Simulation summary

According to DFT-r2SCAN, cubic MoBaO3 has a mean absorption cross section per unit volume of a small sphere in water at wavelengths from 700 to 1350 nm of 12.8 μm² per μm³ and a mean absorption cross section per unit volume of a small sphere in water at wavelengths from 400 to 700 nm of 28.1 μm² per μm³. According to DFT-r2SCAN, V2GaNa3O4 (R-3m, no. 166) has a mean absorption cross section per unit volume of a small sphere in water at wavelengths from 700 to 1350 nm of 3.0 μm² per μm³ and a mean absorption cross section per unit volume of a small sphere in water at wavelengths from 400 to 700 nm of 51.9 μm² per μm³.